{"formula": "NbRuNiAl", "sg": "F-43m", "xc": "PBEsol", "bulk modulus [GPa]": 217}
{"formula": "TaNbVO6", "sg": "Cm", "xc": "rSCAN", "remark": "doubtful: it includes the strain energy of another functional's geometry", "mixing energy relative to Ta2VO6 and Nb2VO6 in the C2/m structure [meV atom⁻¹]": -0.464}
{"formula": "Pd4In3Al", "sg": "R3", "case": "Cd substituting for In, 1 in 12", "xc": "PBEsol", "DOS within ~0.4 eV of EF [states/eV per atom]": 0.346}
{"formula": "BaSr8Ca4", "case": "slab cut parallel to the (100) plane, slab thickness of about 7 Å, indexed in the ordered cell, Ca atoms nearest the surface replaced with Eu", "xc": "PBEsol", "work function φ [eV]": 2.59}